Simulation summary

Within HSE06, a single B hop via Si⁰-Si²⁺-O (Si(001)/SiO₂ interface, model A, entry #28, r(Si-Si) = 2.35 Å, θ(Si-O-Si) = 141°) is found to have an energy difference for the hop (final minus initial) of -0.02 eV.